Computed values

Calculations on V$_2$WPd$_{12}$ (I4/m) with BEEF-vdW yield a volume of 15.2 A^3/atom.

Calculations on NiAgAl$_3$ (P3m1) with r2SCAN meta-GGA yield a DOS within ~0.4 eV of E$_F$ of 0.207 states/eV per atom.

With r2SCAN meta-GGA, we obtain for Ti$_4$InGeC$_2$ (P$\bar{6}$m2) a DOS within ~0.4 eV of E$_F$ of 0.382 states/eV per atom.

With DFT (PBEsol), we obtain for Ti$_3$Co$_2$Al(110) surface (P4/mmm) (d$_{slab}$ = 8.0 Å) a DOS within ~0.2 eV of E$_F$ of 0.885 states/eV per atom and a largest local spin magnetic moment μ$_{spin}$ of 0.000 μB.

With PBEsol+SOC, we obtain for a slab model of the (101) surface of MoSi$_2$ (moly disilicide) (≈12-Å-thick layer) a theoretical E$_g$ of 0.00 eV.

With DFT (PBEsol), we obtain for Zr2Ti2CrN5 (I4/mmm) a frequency of the lowest Γ-point optical mode (negative values denote imaginary frequencies) of 107.2 cm⁻¹.

Calculations on a (11$\bar{2}$0) slab of RaO (radium oxide) (P6$_3$/mmc) (d$_{slab}$ = 11.6 Å) with HSE06 hybrid DFT yield a theoretical E$_g$ of 1.89 eV.

With rVV10, we obtain for a 2D sheet of RhSbS$_3$ (P2$_1$/m) (2L) a theoretical E$_g$ of 0.18 eV.